bilayer of H-WSeTe (Se-W-Te from the bottom) on H-WSeTe (Te-W-Se from the bottom) midway between AbA BcB and AbA CaC stacking, stacking listed bottom to top, anions in uppercase | rev-vdW-DF2 (remark: not checked against measurements; sensitive to the choice of valence shells) | energy difference ΔE with respect to the AbA BcB stacking order: 19.62 meV per unit cell | perpendicular distance between facing atomic planes of neighbouring layers: 3.224 Å